DFT results

Within r²SCAN molecular dynamics, one impact of a neutral 14.3 eV Xe atom on pristine Pt(111) (θi = 45° from the normal, impact parameters b1 = 1.63 Å and b2 = 1.95 Å (both top-layer Pt), Ts = 0 K, depth = 0 at the topmost host atom, negative above) (remark: one trajectory, not a mean) is found to have a depth of the incident particle at 1.3 fs of -4.40 Å, a depth of the incident particle at 16.5 fs of -3.91 Å, a depth of the incident particle at 30.6 fs of -3.45 Å, a depth of the incident particle at 44.7 fs of -2.98 Å, a depth of the incident particle at 59 fs of -2.53 Å and a depth of the incident particle at 73.5 fs of -2.08 Å.